Computed values

crystal	symmetry	system	theory	remark	result
In2Ga5As5Sb2	Cm, no. 8	neutral V_In (next to 3 As and 1 Sb), relative to the pure elements, supercell of 42 atoms	r²SCAN	-	formation energy 3.10 eV
HfMn2Ga5	C2/m, no. 12	Zr_Hf, 1/4 substitution	HSE	doubtful: it includes the strain energy of another functional's geometry	energy of substitution -0.52 eV
Mg2Zn6S5Se3	P3m1, no. 156	Ga_Zn (site 3 of 6), 1/18 substitution	GGA-PBEsol	doubtful: the moment doesn't fit the electron count, so bands are partly filled on this k-mesh	net spin magnetization integrated over the cell 0.875 μB; maximum atom-resolved spin moment 0.207 μB
Ta2Si	I4/mcm, no. 140	Ag_Ta, 1/16 substitution	MS-PBEl	-	mean density of states in a window of roughly ±0.4 eV centred on EF 0.545 states/eV per atom